Ba<sub>3</sub>SrCu<sub>4</sub>O<sub>8</sub> in Cm, No. 8
functional: DFT (PBEsol)
mean distance from Sr to its 7 nearest neighbours: 2.682 Å
mean distance from Ba to its 7 nearest neighbours: 2.723 Å

SrGaF<sub>5</sub> in C2/c, No. 15
functional: HSE06 hybrid DFT
mean distance from Sr to its 7 nearest neighbours: 2.471 Å

BaSr<sub>2</sub>RuO<sub>5</sub> in Imm2, No. 44
functional: DFT (PBEsol)
mean distance from Sr to its 7 nearest neighbours: 2.683 Å

ordered Ba<sub>0.5</sub>Sr<sub>1.5</sub>Au<sub>3</sub> in Amm2, No. 38
functional: r2SCAN meta-GGA
mean distance from Sr to its 7 nearest neighbours: 3.349 Å